Computed values

BNb<sub>5</sub>Ru<sub>4</sub> [No. 139] was studied in DFT (r2SCAN), where its calculated density equals 9.54 g/cm³, its energy relative to the most stable decomposition products equals 105 meV per atom, its crystal binding energy relative to isolated atoms equals 6.67 eV atom⁻¹ and its density of states at the Fermi energy equals 0.57 per eV per atom.

Within DFT (r2SCAN), Zr3Ti2Mn3 [R3m] is found to have a calculated density of 6.12 g/cm³, an energy relative to the most stable decomposition products of 28 meV per atom, a crystal binding energy relative to isolated atoms of 4.58 eV atom⁻¹ and a density of states at the Fermi energy of 0.83 per eV per atom.